Simulation summary

Cd2Zn3Se3Te2 (Cm, monoclinic) by PET-OMAD-S+D3(BJ) (machine-learned potential) (remark: without LO-TO splitting) => highest zone-center phonon frequency 226 cm-1
Mo3RhPt2 (P3m1, trigonal) by PBEsol => volume 15.0 Å³/atom
CaAgTeF (P4/nmm), +0.5% uniaxial strain along [001] by AM05 (remark: doubtful) => hole mass (harmonic mean over directions) 0.416 m_e
TlNa2Bi (Pmmn, orthorhombic) by PBEsol => lowest optical phonon at the zone centre (negative if imaginary) 31.13 cm⁻¹